First-principles data

Crystal; Symmetry; Case; expt.; Theory; Remark; Result
S1 Se5 W3; C2/m; -; -; r2SCAN+rVV10; -; atomic volume 20.3 Å^3/atom
fergusonite GdTaO4; C2/c; -; -; r2SCAN; without scattering by spins; "lattice thermal conductivity along the a axis at 300 K from the Boltzmann transport equation with r2SCAN 6.22 W/(m·K); lattice thermal cond. κ_latt ∥ b (T = 300 K, r2SCAN, Boltzmann eq.) 4.34 W/(m·K); lattice thermal conductivity along [001] at 300 K obtained by solving the BTE with r2SCAN force constants 6.26 W/(m·K); isotope-pure κ_ph at T = 300 K, averaged over directions (BTE, r2SCAN) 5.49 W/(m·K); highest principal lattice thermal conductivity (LTC) at 300 K from an r2SCAN phonon BTE calculation 6.34 W/(m·K)"
PKU-5 (Al4B6O15); -; (4-3-11) surface; -; r2SCAN; -; specific surface energy 1.31 J/m²
rock salt HfC; Fm-3m; -; bulk modulus = 242 GPa (B1 NaCl, 298 K); r2SCAN+rVV10; -; compression modulus 250 GPa
N3 V1 Zn2; Cmc2_1; -; -; perturbation theory (r2SCAN); -; high-frequency dielectric constant ε_∞ used in the AMSET calculation 8.1
Ge2 Te3; P-31m; -; -; HSE06+D3; without scattering by electrons; "aa component of the lattice thermal conductivity tensor at 300 K (phonon Boltzmann equation, DFT-HSE06) 2.13 W/(m·K); phononic thermal conductivity κ_ph parallel to the crystallographic b axis at 300 K from the BTE at the HSE06 level 2.13 W/(m·K); HSE06 lattice thermal conductivity κ_lat in the c direction at 300 K from the phonon Boltzmann equation 1.53 W/(m·K); highest principal lattice thermal conductivity at 300 K from the Peierls–Boltzmann equation with the HSE06 hybrid functional 2.13 W/(m·K); isotopically pure mean κ_L at 300 K (HSE06, BTE) 1.95 W/(m·K)"
In2 N2 Nb1 Ti3; P3m1; -; -; r2SCAN; the magnetic order is undecided; net magnetization 0.02 μB per atom
F6 Mg1 Ni2; P4_2/mnm; -; -; r2SCAN+U; -; compression modulus 118 GPa